First-principles data

We ran PET-OMat-S (machine-learned potential) on intermetallic Co₄PtPd₂Ni₃ (space group #99) (10 GPa) and found that its V/N is 11.7 Å^3/atom.